Calculated properties

When the reaction Si₃H₈* → SiH₃SiH₂* + SiH₃* on Si-terminated tetragonal MoSi₂(112) precovered with 9.7 CO per nm² (1.24 nm² cell) is calculated with optB88-vdW//rev-vdW-DF2 (remark: the same calculation in rev-vdW-DF2 missed its lab check on clean surfaces' barriers; the layer has a lower arrangement that the search missed; the surface itself rearranges; counts from the reactant's rearranged layer; may include a further rebuilding of the surface; only an estimate, as no saddle converged), the energy of the transition state relative to the gas-phase reactant is 2.15 eV.